Formula	Case	Method	Remark	Result
clean (110) surface of tungsten	reaction Ru(tmm)(CO)3 → C7H5O3Ru* + H* (by C-H scission; Ru(tmm)(CO)3 = tricarbonyl(trimethylenemethane)ruthenium) at a full inhibitor layer of butanal (bound by butanal → C4H7O* + ½ H2; 4.0 per nm²), 1.48 nm² cell	rev-vdW-DF2//r²SCAN+rVV10	not checked against measurements; the inhibitors move aside, over an unknown barrier	ΔE_rxn (separated reactants → adsorbed products) 1.37 eV
CCH2CH2CH(O)CHC(ads) → CCH2CHCH(O)CHC(ads) + H(ads) on the Ru(0001) surface	-	r²SCAN+rVV10//rev-vdW-DF2	not checked against measurements	reaction energy with each species adsorbed separately 0.44 eV
Al(CH3CH(CH2)CH3)F* dissociation to AlF* + CH3CH(CH2)CH3* on γ-TiAl(110) (Al-terminated)	-	rev-vdW-DF2	this method puts whole depositions too far uphill	reaction energy with each species adsorbed separately 0.58 eV
amorphous SiO2 with 1.4 × 10¹⁴ free OH groups/cm²	etch step (*O)2SiF2 + HF(g) + HF(g) → (*O)SiF3 + *OH + HF(g) (HF breaking the Si-O back bond, with a second HF as the proton's relay; once the site has reacted with 1 HF), at the Si that starts bonded to F at 1.58, F at 1.58, O at 1.59 and O at 1.60 Å, whose 1.60 Å bond breaks, 1.45 nm² cell	HSE06-D3(BJ)//r²SCAN+rVV10 with a CCSD(T) cluster correction	not checked against measurements; one patch of a glass that a learned potential made; one site of one small amorphous model; the surface is metastable, as it has a lower form	overall reaction energy (isolated reactants to isolated products) -0.34 eV; energy of the adsorbed products relative to the separated reactants -0.78 eV
bond-breaking step that turns adsorbed Ti(CH3)Cl into adsorbed Ti(CH3) plus chlorine adatom on N/Ti-terminated TiN(100)	-	rev-vdW-DF2	this method puts whole depositions too far uphill	reaction energy with each species adsorbed separately 1.56 eV
CHOH(ads) → CH(ads) + OH(ads) on Si-terminated t-MoSi2(112)	-	r²SCAN+rVV10//rev-vdW-DF2	not checked against measurements; the surface itself rearranges	reaction energy with each species adsorbed separately -2.07 eV
reaction H2* → 2 H* on Mo(110) precovered with 2.3 PhEt per nm²	1.75 nm² cell, PhEt: ethylbenzene	r²SCAN+rVV10//rev-vdW-DF2	not checked against measurements; it may split as it lands	reaction energy with each species adsorbed separately -1.04 eV
amorphous Si3N4	reaction Si-N + NH3 → Si-NH2 + H-N of one molecule with one Si-N bond, at one 1.8 Å bond picked for a low transition state, with the attacked Si bonded to 4 N, and the leaving N to 3 Si at angles of 114° and 115° to the bond	rev-vdW-DF2 on r²SCAN+rVV10 geometries	the same calculation in r2SCAN+rVV10 missed its lab check on reaction energies; a learned potential made the glass; other bonds change too; the attacked bond doesn't fully break	reaction energy relative to the gas-phase molecule and the pristine glass (negative = exothermic) 0.53 eV
H2* → 2 H* on Cu(111)	-	r²SCAN+rVV10//rev-vdW-DF2	not checked against measurements	reaction energy with each species adsorbed separately -0.67 eV
methylated silica glass (SiCOH) with equal numbers of methyl groups and Si atoms (simulation cell Si22C22O33H66)	reaction Si-CH3 + NH3 → Si-NH2 + CH4 of one molecule with one Si-CH3 bond, at one 1.84 Å bond picked as typical, with the attacked Si bonded to 3 O and 1 C, and the leaving C to 3 H and 1 Si at angles of 109°, 111° and 113° to the bond	PBE0-D3(BJ) on r²SCAN+rVV10 geometries	the same calculation in r2SCAN+rVV10 missed its lab check on reaction energies; the glass is a bond-switching model	reaction energy ΔE (from the isolated molecule and bare glass, byproduct released as gas, negative if favorable) -0.65 eV
Si(100)-2×1 with the dangling bond of every dimer atom saturated by one H	etch step (*O)(*Si)(*SiH)SiH + H2O2(g) → (*Si)(*SiH)SiH(OH) + *OOH (H2O2 breaking the Si-O back bond; O inserted in one of its back bonds), 1.18 nm² cell	RPBE//r²SCAN+rVV10	not checked against measurements	ΔE (separated reactants → product) 0.95 eV
amorphous HfO2	reaction Hf-O + H2 → Hf-H + H-O of one molecule with one Hf-O bond, at one 1.92 Å bond picked for a low transition state, with the attacked Hf bonded to 7 O, and the leaving O to 2 Hf at an angle of 113° to the bond	r²SCAN+rVV10	this method missed its lab check on reaction energies; a learned potential made the glass; other bonds change too; the search is unsure in glasses with a metal; the attacked bond doesn't fully break	reaction energy relative to the gas-phase molecule and the pristine glass (negative = exothermic) 0.27 eV
dissociation of adsorbed AlI3 into AlI2* and I* on Al-terminated θ-CuAl2(001)	-	rev-vdW-DF2	this method puts whole depositions too far uphill	reaction energy with each species adsorbed separately -0.12 eV
the reaction CHCHCHCHCH* → CHCHCHCHC* + H* on Rh(111)	-	rev-vdW-DF2	not checked against measurements	reaction energy with each species adsorbed separately -0.25 eV
Br loss from TaNBr4* to give TaNBr3* and Br* on the N-terminated (10-11) facet of epsilon-TaN	-	optB88-vdW//rev-vdW-DF2	this method puts whole depositions too far uphill	reaction energy with each species adsorbed separately -1.34 eV
decomposition of adsorbed Mo(NH)(PF3)2 to adsorbed Mo(PF3)2 and NH over the Mo/N-terminated (001) surface of β-Mo2N	-	r²SCAN+rVV10//rev-vdW-DF2	this method puts whole depositions too far uphill	reaction energy with each species adsorbed separately 0.01 eV